Calculations on an Al2Si2O7(001) slab (C2/c) (film thickness 13.2 Å) with DFT-PBE (remark: doubtful: it includes the strain energy of another functional's geometry) yield a surface energy of 1.42 J/m2.
With DFT-PBE, we obtain for an AlVO3(0001) slab (R-3) (film thickness 4.5 Å) (remark: doubtful: it includes the strain energy of another functional's geometry) a surface energy of 1.59 J/m2.
With CHGNet 0.3.0 (machine-learned potential), we obtain for a fcc Ni(111) slab (film thickness 8.0 Å) a surface energy of 1.72 J/m2. In experiments on Ni (Fm-3m), the mean surface energy is 2.28 J/m².
With DFT-PBE, we obtain for the (001) surface of PtPdTe4 (P21/c) (13.3 Å film) (remark: doubtful: it includes the strain energy of another functional's geometry) a surface energy of 0.15 J/m2.
Calculations on a MnP-type PtGe(010) slab (film thickness 9.2 Å) with MACE-MPA-0 (machine-learned potential) yield a surface energy of 1.05 J/m2.
Calculations on a Cu2Ni(111) slab (Fm-3m) (film thickness 12.7 Å) with DFT-PBE yield a surface energy of 1.04 J/m2.
With DFT-PBEsol, we obtain for a Fe2S3(0001) slab (R-3c) (film thickness 4.6 Å) (remark: doubtful) a surface energy of 1.09 J/m2.
Calculations on a Ga2AlLi3S3Se3(010) slab (Cm) (film thickness 11.0 Å) with DFT-r2SCAN yield a surface energy of 0.09 J/m2.
With PET-OMat-S (machine-learned potential), we obtain for an Al3P2As(11-20) slab (P3m1) (film thickness 5.9 Å) a surface energy of 0.85 J/m2.
Calculations on a V2CN(110) slab (P4/mmm) (film thickness 6.2 Å) with DFT (LDA) yield a surface energy of 1.74 J/m2.
With PET-OMat-S (machine-learned potential), we obtain for the (110) facet of hawleyite (CdS) (film thickness 12.5 Å) a surface energy of 0.35 J/m2.
With DFT-PBE, we obtain for a PdPtSi2(010) slab (P21/m) (film thickness 3.6 Å) a surface energy of 1.14 J/m2.
With DFT-PBE, we obtain for a t-ZrO2(100) slab (film thickness 5.4 Å) a surface energy of 1.57 J/m2. Experiment gives ZrO2 (tetragonal, P42/nmc) a mean surface energy of 0.9 J/m² (powder, nanostructure, surface enthalpy, nanocrystalline, area from XRD crystallite size, oxide melt solution calorimetry).
With DFT-PBE, we obtain for the (110) surface of B2 NiAl (Pm-3m) (10.2 Å film) a surface energy of 1.58 J/m2.
With DFT (LDA), we obtain for an AlMg(001) slab (Fd-3m) (film thickness 4.2 Å) (remark: doubtful: it includes the strain energy of another functional's geometry) a surface energy of 0.99 J/m2.
With DFT (LDA), we obtain for a W2TaTi(010) slab (Cmm2) (film thickness 9.0 Å) a surface energy of 2.93 J/m2.
With SevenNet-0 (machine-learned potential), we obtain for an α-ThSiO4(110) slab (film thickness 7.6 Å) a surface energy of 1.10 J/m2.
Calculations on an ordered PtGe0.5Si0.5(010) slab (P21/m) (film thickness 3.7 Å) with DFT-PBE yield a surface energy of 0.86 J/m2.
With DFT-r2SCAN, we obtain for an AlYO3(11-20) slab (R-3c) (film thickness 10.5 Å) a surface energy of 1.53 J/m2.
Calculations on a zircon-type BNbO4(110) slab (film thickness 4.4 Å) with DFT-PBE (remark: doubtful: it includes the strain energy of another functional's geometry) yield a surface energy of 1.16 J/m2.
Calculations on a Zn2MgO3(010) slab (Imm2) (film thickness 14.7 Å) with SevenNet-l3i5+D3(BJ) (machine-learned potential) yield a surface energy of 1.21 J/m2.
Calculations on an ordered NiP0.5As0.5(11-20) slab (P-6m2) (film thickness 5.2 Å) with DFT-PBE (remark: doubtful: it includes the strain energy of another functional's geometry) yield a surface energy of 0.98 J/m2.
With DFT (LDA), we obtain for a Ge5Si2C(11-20) slab (P3m1) (film thickness 3.8 Å) a surface energy of 0.80 J/m2.
With DFT-PBEsol, we obtain for a FeNi(11-20) slab (R-3m) (film thickness 7.4 Å) a surface energy of 2.65 J/m2.